First-principles data

Q: What does r2SCAN+U give for Cu2MoO4 (space group P-1)?
A: The crystal density is 5.47 g/cm^3 and the ΔE vs. competing phases is 26 meV atom⁻¹.

Task: estimate the r2SCAN+rVV10 result for silver metagermanate (Ag2GeO3) (space group P42/n, no. 86).
Answer: crystal density 6.53 g/cm^3, ΔE vs. competing phases 81 meV atom⁻¹ and cohesive energy of the solid 4.11 eV atom⁻¹

Task: estimate the r2SCAN result for K12WO6 (space group P-3, no. 147).
Answer: crystal density 1.85 g/cm^3, ΔE vs. competing phases 70 meV atom⁻¹, cohesive energy of the solid 3.09 eV atom⁻¹ and Fermi-level density of states 0.25 per eV per atom

Q: What does r2SCAN+rVV10 give for zinc tin nitride (ZnSnN2) (space group Pmc21, no. 26)?
A: The crystal density is 6.59 g/cm^3, the ΔE vs. competing phases is -103 meV atom⁻¹ and the cohesive energy of the solid is 3.81 eV atom⁻¹.

Task: estimate the r2SCAN+rVV10 result for K4Ag2InAlAs4 (space group C2/m, no. 12).
Answer: crystal density 4.39 g/cm^3 and cohesive energy of the solid 2.91 eV atom⁻¹

Task: estimate the r2SCAN result for Nd14Cu2P6S7 (space group P63/mmc, no. 194).
Answer: crystal density 6.02 g/cm^3, ΔE vs. competing phases 5 meV atom⁻¹ and Fermi-level density of states 0.35 per eV per atom

Q: What does r2SCAN+rVV10 give for BaAg2GeTe4 (space group I222, no. 23)?
A: The crystal density is 6.08 g/cm^3, the ΔE vs. competing phases is 18 meV atom⁻¹, the cohesive energy of the solid is 3.42 eV atom⁻¹ and the Fermi-level density of states is 0.05 per eV per atom.

Q: What does r2SCAN+D4 give for Li2Ag4Te3 (space group P-3m1)?
A: The crystal density is 6.44 g/cm^3.

Q: What does r2SCAN give for CrZrV2O6 (space group R3, no. 146)?
A: The crystal density is 5.27 g/cm^3, the ΔE vs. competing phases is 50 meV atom⁻¹ and the cohesive energy of the solid is 6.36 eV atom⁻¹.

Q: What does r2SCAN give for ZnGeN2 (space group P-4m2)?
A: The crystal density is 6.11 g/cm^3, the ΔE vs. competing phases is 50 meV atom⁻¹ and the cohesive energy of the solid is 4.02 eV atom⁻¹.

Task: estimate the r2SCAN result for Cs11BaYZr5As12 (space group P1, no. 1).
Answer: crystal density 4.07 g/cm^3, ΔE vs. competing phases 53 meV atom⁻¹ and cohesive energy of the solid 3.46 eV atom⁻¹

Q: What does r2SCAN give for TlAgZn2As2Se6 (space group I222)?
A: The crystal density is 5.66 g/cm^3, the ΔE vs. competing phases is 4 meV atom⁻¹ and the cohesive energy of the solid is 2.83 eV atom⁻¹.

Q: What does PBEsol give for Ho4Sb3 (space group I4/mmm, no. 139)?
A: The crystal density is 8.90 g/cm^3 and the Fermi-level density of states is 0.57 per eV per atom.

Task: estimate the r2SCAN result for SrSi2 (space group P6/mmm).
Answer: crystal density 3.50 g/cm^3, cohesive energy of the solid 4.07 eV atom⁻¹ and Fermi-level density of states 0.578 per eV per atom
In the lab, SrSi2 (phase not stated) shows a density of 3.35 g/cm³ (cubic).

Task: estimate the optB86b-vdW result for ScZr2B2N2 (space group R-3m, no. 166).
Answer: crystal density 5.96 g/cm^3, ΔE vs. competing phases 15 meV atom⁻¹ and Fermi-level density of states 0.17 per eV per atom

Task: estimate the r2SCAN+rVV10 result for TaAsS (space group Immm, no. 71).
Answer: crystal density 9.16 g/cm^3, ΔE vs. competing phases 151 meV atom⁻¹, cohesive energy of the solid 5.54 eV atom⁻¹ and Fermi-level density of states 0.57 per eV per atom